DFT results

rhombohedral GeSb₂S₂Te₂ (R3m, no. 160) by HSEsol -> calculated gap between filled and empty levels 0.105 eV